{"compound": "Rh4NiPt3Ge4", "space_group": "P-43m", "method": "HSE06", "volume [Å³ per atom]": 15}
{"compound": "InAlPSb", "space_group": "Cc", "method": "PET-OMat-S (machine-learned potential)", "volume [Å³ per atom]": 28}
{"compound": "Ge2Mg2S3Te", "space_group": "Cm", "method": "PET-MAD-S 1.6 (machine-learned potential)", "volume [Å³ per atom]": 22}
{"compound": "Pd2AuCu2", "space_group": "Cmcm", "method": "vdW-DF3-opt2", "volume [Å³ per atom]": 14}